With PBE, we obtain for PbSrGe<sub>2</sub>O<sub>6</sub> (P4/mmm) a formation energy from the elements of -1.7 eV/atom.
Calculations on ZrHf<sub>2</sub>Nb<sub>2</sub>N<sub>5</sub> (Imm2) with LDA (remark: doubtful: it includes the strain energy of another functional's geometry) yield a formation energy from the elements of -2.1 eV/atom.
Calculations on tetragonal NbHfSr2O6 (P4/mmm, No. 123) with PBE (remark: doubtful: it includes the strain energy of another functional's geometry) yield a formation energy from the elements of -3.1 eV/atom.
With SevenNet-0 (machine-learned potential), we obtain for ordered PbS<sub>0.5</sub>Se<sub>0.5</sub> (P4/mmm) a formation energy from the elements of -0.5 eV/atom.
Calculations on Li2H2PCl (Pm) with PBEsol (remark: doubtful: it includes the strain energy of another functional's geometry) yield a formation energy from the elements of -0.7 eV/atom.
Calculations on CaGe2 (I4/mmm) with LDA yield a formation energy from the elements of -0.3 eV/atom.
Calculations on InGaAlN3 (Cc) with PET-OMAD-S (machine-learned potential) yield a formation energy from the elements of -0.7 eV/atom.
Calculations on NbWSSe<sub>3</sub> (P3m1) with rev-vdW-DF2 yield a formation energy from the elements of -0.8 eV/atom.
Calculations on Au<sub>3</sub>AlGa<sub>2</sub>S<sub>3</sub>Se<sub>3</sub> (Cm) with rVV10 yield a formation energy from the elements of -0.3 eV/atom.
With r2SCAN, we obtain for quartz-type BPO4 (P3121) (remark: doubtful: it includes the strain energy of another functional's geometry) a formation energy from the elements of -2.5 eV/atom.
Calculations on AuNi<sub>4</sub>In<sub>3</sub> (P-6m2) with PET-OMat-S (machine-learned potential) yield a formation energy from the elements of 0.3 eV/atom.
Calculations on KNaTaNbO<sub>6</sub> (Pmmm) with rSCAN (remark: doubtful: it includes the strain energy of another functional's geometry) yield a formation energy from the elements of -2.8 eV/atom.
With PBEsol, we obtain for In4PAs3 (Pc) a formation energy from the elements of -0.2 eV/atom.
With PBE+U, we obtain for Rb2LiV3F12 (R-3m) a formation energy from the elements of -3.2 eV/atom.
Calculations on BNO<sub>4</sub> (P3<sub>1</sub>21) with SevenNet-0 (machine-learned potential) yield a formation energy from the elements of -0.7 eV/atom.
With PBE, we obtain for ordered Sc<sub>0.875</sub>Al<sub>0.125</sub>N (R-3m) a formation energy from the elements of -1.8 eV/atom.
Calculations on TaZr3Si3Ge (Pmm2) with PBE (remark: doubtful: it includes the strain energy of another functional's geometry) yield a formation energy from the elements of -0.5 eV/atom.
With r2SCAN, we obtain for InBiS<sub>2</sub> (P-6m2) a formation energy from the elements of -0.2 eV/atom.
With PBEsol, we obtain for ZrTiSi2 (Pmmn) a formation energy from the elements of -0.6 eV/atom.
With PBEsol, we obtain for HfSc<sub>3</sub>N<sub>4</sub> (Pm-3m) a formation energy from the elements of -2.1 eV/atom.
Calculations on MgZn<sub>5</sub>Te<sub>6</sub> (R3) with MACE-MPA-0 (machine-learned potential) yield a formation energy from the elements of -0.6 eV/atom.
With PET-OMat-S (machine-learned potential), we obtain for B2 VMn a formation energy from the elements of -0.3 eV/atom.
Calculations on MgHgNF (P3m1) with SevenNet-0 (machine-learned potential) yield a formation energy from the elements of -0.7 eV/atom.
Calculations on TaWS<sub>2</sub>Se<sub>2</sub> (P-6m2) with r2SCAN+D3(BJ) yield a formation energy from the elements of -0.9 eV/atom.
Calculations on Ga<sub>2</sub>SiO<sub>5</sub> (Pnnm) with r2SCAN+D3(BJ) (remark: doubtful: it includes the strain energy of another functional's geometry) yield a formation energy from the elements of -2.5 eV/atom.
With LDA, we obtain for NaSnIBr<sub>2</sub> (P4/mmm) (remark: doubtful: it includes the strain energy of another functional's geometry) a formation energy from the elements of -1.0 eV/atom.
Calculations on MnCr2CoGe2 (P3m1) with SevenNet-l3i5 (machine-learned potential) (remark: not the ground state) yield a formation energy from the elements of -0.1 eV/atom.
Calculations on ordered GaAs<sub>0.25</sub>P<sub>0.75</sub> (Amm2) with SevenNet-l3i5 (machine-learned potential) yield a formation energy from the elements of -0.4 eV/atom.
Calculations on Mn<sub>2</sub>MgB<sub>2</sub> (Cmmm) with PBE yield a formation energy from the elements of -0.3 eV/atom.
With PBE, we obtain for Ti<sub>3</sub>AuC (Pm-3m) a formation energy from the elements of -0.7 eV/atom.
With PBEsol, we obtain for Ni<sub>2</sub>AgCu (Fm-3m) a formation energy from the elements of 0.2 eV/atom.
Calculations on V<sub>2</sub>NbN<sub>3</sub> (P-6m2) with LDA (remark: doubtful: it includes the strain energy of another functional's geometry) yield a formation energy from the elements of -1.5 eV/atom.